Simulation summary

CsIO3 [Pmn21], carriers: both by a calculation of masses (PBEsol's bands fitted to HSE06's, with spin-orbit coupling) → electron mass in HSE06, in the lightest direction 0.50 mₑ, electron mass in HSE06, in the heaviest direction 1.16 mₑ, density-of-states mass of the electrons in HSE06 0.68 mₑ, assured density-of-states mass of the electrons in HSE06 0.68 mₑ, complexity factor of the electrons in HSE06 1.0, assured complexity factor of the electrons in HSE06 1.0
orthorhombic Be1 Ge1 N2 [Pmc21, orthorhombic], carriers: electrons by a calculation of masses (PBEsol's bands fitted to HSE06's, without spin-orbit coupling) → electron mass in HSE06, in the lightest direction 0.26 mₑ, electron mass in HSE06, in the heaviest direction 0.38 mₑ, density-of-states mass of the electrons in HSE06 0.31 mₑ, assured density-of-states mass of the electrons in HSE06 0.31 mₑ, complexity factor of the electrons in HSE06 1.0, assured complexity factor of the electrons in HSE06 1.0
trigonal As2 Mg5 Sb2 Sr1 [P-3m1, trigonal], carriers: electrons by a calculation of masses (PBEsol's bands fitted to HSE06's, without spin-orbit coupling) → electron mass in HSE06, in the lightest direction 0.24 mₑ, electron mass in HSE06, in the heaviest direction 1.13 mₑ, density-of-states mass of the electrons in HSE06 1.42 mₑ, assured density-of-states mass of the electrons in HSE06 1.42 mₑ, complexity factor of the electrons in HSE06 8.9, assured complexity factor of the electrons in HSE06 8.9